Calculated properties

Calculations on gaseous SnBr4 (name: tin tetrabromide) with binary-encounter-Bethe (BEB) theory on G0W0 levels//ωB97X-D3(BJ) (remark: this method missed its lab check) yield a maximum total electron-impact ionization cross section of 20.1 Å².
With binary-encounter-Bethe (BEB) theory on G0W0 levels//ωB97X-D3(BJ), we obtain for gaseous TeOCl2 (name: dichlorooxotellurium) (remark: this method missed its lab check) a maximum total electron-impact ionization cross section of 12.6 Å².
With binary-encounter-Bethe (BEB) theory on G0W0 levels//ωB97X-D3(BJ), we obtain for gaseous CuFCl (name: chlorofluorocopper) (remark: not checked against measurements) a maximum total electron-impact ionization cross section of 7.40 Å² and an electron energy at the ionization cross section maximum of 97 eV.
Calculations on gaseous TeOBr2 (name: dibromooxotellurium) with binary-encounter-Bethe (BEB) theory on Hartree-Fock orbitals with an ωB97M-V threshold (remark: this method missed its lab check) yield a maximum total electron-impact ionization cross section of 12.7 Å².
Calculations on gaseous InHMeCl (name: chlorohydrido(methyl)indium) with binary-encounter-Bethe (BEB) theory on G0W0 levels//ωB97X-D3(BJ) (remark: this method missed its lab check) yield a maximum total electron-impact ionization cross section of 11.5 Å².
Calculations on gaseous GeH2F2 (name: difluorogermane) with binary-encounter-Bethe (BEB) theory on G0W0 levels//ωB97X-D3(BJ) (remark: this method missed its lab check) yield a maximum total electron-impact ionization cross section of 5.83 Å².
With binary-encounter-Bethe (BEB) theory on Hartree-Fock orbitals with an ωB97M-V threshold, we obtain for gaseous BCl2(dmp) (name: dichloro(3-dimethylaminopropyl)borane) (remark: this method missed its lab check) a maximum total electron-impact ionization cross section of 22.7 Å².
With binary-encounter-Bethe (BEB) theory on G0W0 levels//ωB97X-D3(BJ), we obtain for gaseous TeH(SiMe3) (name: hydrido(trimethylsilyl)tellurium) (remark: this method missed its lab check) a maximum total electron-impact ionization cross section of 19.5 Å².
Calculations on gaseous BeI2 (name: beryllium diiodide) with binary-encounter-Bethe (BEB) theory on G0W0 levels//ωB97X-D3(BJ) (remark: this method missed its lab check) yield a maximum total electron-impact ionization cross section of 12.7 Å².
With binary-encounter-Bethe (BEB) theory on G0W0 levels//ωB97X-D3(BJ), we obtain for gaseous ZrCp2 (name: bis(cyclopentadienyl)zirconium) (remark: not checked against measurements) a maximum total electron-impact ionization cross section of 32.0 Å² and an electron energy at the ionization cross section maximum of 66 eV.
With binary-encounter-Bethe (BEB) theory on G0W0 levels//ωB97X-D3(BJ), we obtain for gaseous SiHI (name: iodosilylene) (remark: this method missed its lab check) a maximum total electron-impact ionization cross section of 10.1 Å².
Calculations on gaseous HfCl2(NMe2) (name: dichloro(dimethylamido)hafnium) with binary-encounter-Bethe (BEB) theory on G0W0 levels//ωB97X-D3(BJ) (remark: not checked against measurements) yield a maximum total electron-impact ionization cross section of 20.0 Å² and an electron energy at the ionization cross section maximum of 69 eV.
With binary-encounter-Bethe (BEB) theory on G0W0 levels//ωB97X-D3(BJ), we obtain for gaseous InF(OH) (name: fluoro(hydroxo)indium) (remark: this method missed its lab check) a maximum total electron-impact ionization cross section of 7.61 Å².
With binary-encounter-Bethe (BEB) theory on Hartree-Fock orbitals with an ωB97M-V threshold, we obtain for gaseous AlCl (name: aluminium monochloride) (remark: this method missed its lab check) a maximum total electron-impact ionization cross section of 6.76 Å².
Calculations on gaseous Zn(OAc)2 (name: bis(acetato)zinc) with binary-encounter-Bethe (BEB) theory on G0W0 levels//ωB97X-D3(BJ) (remark: this method missed its lab check) yield a maximum total electron-impact ionization cross section of 17.6 Å².
Calculations on gaseous ZrCl(OEt) (name: chloro(ethoxo)zirconium) with binary-encounter-Bethe (BEB) theory on G0W0 levels//ωB97X-D3(BJ) (remark: not checked against measurements; a ground state's spin is unsure) yield a maximum total electron-impact ionization cross section of 16.9 Å² and an electron energy at the ionization cross section maximum of 70 eV.
With binary-encounter-Bethe (BEB) theory on G0W0 levels//ωB97X-D3(BJ), we obtain for gaseous PtCl (name: platinum monochloride) (remark: not checked against measurements) a maximum total electron-impact ionization cross section of 11.2 Å² and an electron energy at the ionization cross section maximum of 69 eV.
With binary-encounter-Bethe (BEB) theory on Hartree-Fock orbitals with an ωB97M-V threshold, we obtain for gaseous GaCl3(C2H4) (name: trichloro(ethylene)gallium) (remark: this method missed its lab check) a maximum total electron-impact ionization cross section of 16.3 Å².
Calculations on gaseous SnF(dmamp) (name: (1-dimethylamino-2-methyl-2-propoxo)fluorotin) with binary-encounter-Bethe (BEB) theory on G0W0 levels//ωB97X-D3(BJ) (remark: this method missed its lab check) yield a maximum total electron-impact ionization cross section of 26.1 Å².
Calculations on gaseous C2F5Br (name: bromopentafluoroethane) with binary-encounter-Bethe (BEB) theory on Hartree-Fock orbitals with an ωB97M-V threshold (remark: this method missed its lab check) yield a maximum total electron-impact ionization cross section of 10.5 Å².
Calculations on gaseous SeMe(SMe) (name: (methanethiolato)(methyl)selenium) with binary-encounter-Bethe (BEB) theory on G0W0 levels//ωB97X-D3(BJ) (remark: this method missed its lab check) yield a maximum total electron-impact ionization cross section of 15.1 Å².
Calculations on gaseous SbFCl2 (name: dichlorofluoroantimony) with binary-encounter-Bethe (BEB) theory on Hartree-Fock orbitals with an ωB97M-V threshold (remark: this method missed its lab check) yield a maximum total electron-impact ionization cross section of 10.4 Å².
With binary-encounter-Bethe (BEB) theory on Hartree-Fock orbitals with an ωB97M-V threshold, we obtain for gaseous Ti(C5Me5)H3 (name: trihydrido(pentamethylcyclopentadienyl)titanium) (remark: not checked against measurements) a maximum total electron-impact ionization cross section of 27.9 Å² and an electron energy at the ionization cross section maximum of 74 eV.
Calculations on gaseous CaCl (name: calcium monochloride) with binary-encounter-Bethe (BEB) theory on Hartree-Fock orbitals with an ωB97M-V threshold (remark: this method missed its lab check) yield a maximum total electron-impact ionization cross section of 8.35 Å².
Calculations on gaseous Mo(C6H6)(CO)3 (name: (benzene)tricarbonylmolybdenum) with binary-encounter-Bethe (BEB) theory on G0W0 levels//ωB97X-D3(BJ) (remark: not checked against measurements) yield a maximum total electron-impact ionization cross section of 29.8 Å² and an electron energy at the ionization cross section maximum of 77 eV.